DFT-r2SCAN predicts that Cs₂GeH₃ in P3m1, no. 156 has a volume of 40.6 Å3/atom.
DFT-r2SCAN gives an AlCuIn₂Li₂Te₆(106) slab in I4̄2d, no. 122 a surface energy per unit area of 0.37 J m-2.
r2SCAN+U predicts that Fe₃Ge₂O₈ in P2₁/c, no. 14 has a density of 5.03 g/cc and an energy relative to competing phases of 14 meV/atom.
r2SCAN+rVV10 predicts that a GST-124(100) slab in C2/m, no. 12 has a surface energy per unit area of 0.31 J m-2.
r2SCAN+rVV10 predicts that TlGeTe2 in P21/c has a ΔHf of -0.18 eV per atom.
isotropic Eliashberg theory in r2SCAN predicts that CoNi₄Si₈Zn₂ in I4/m, no. 87 (spin-orbit: if heavy) has a Tc from the isotropic Eliashberg equations using r2SCAN with any SOC correction applied of 1.2 K.
DFT-PBEsol gives As₄Co₆Mn in P6̄m2, no. 187 a mean current spin polarization ⟨P⟩ (e-ph scattering only) of 61 %, a largest phonon-limited transport spin polarisation along any direction of 64 %, a magnitude of the mean phonon-limited current spin polarization of 61 % and an intrinsic (phonon-limited) resistivity along the easy transport direction at 300 K of 58.70 μΩ-cm.
DFT-r2SCAN predicts that an IrSiV₆(321) slab in Pm3̄, no. 200 has an electron work function of 4.03 eV.